DFT results

wurtzite zinc oxide, substitutional Li impurity at the Zn site complexed with a substitutional Na impurity at the Zn site, charge -1, spin 1/2, about C1 symmetry, nucleus: Zn with 4 O at 1.95 to 1.99 Å, 1.99 Å from the atom with the most spin | PBEsol on HSE06 geometries | C$_{Q}$(⁶⁷Zn) 8.89 MHz | Voronoi spin population of the atom 0.014 electrons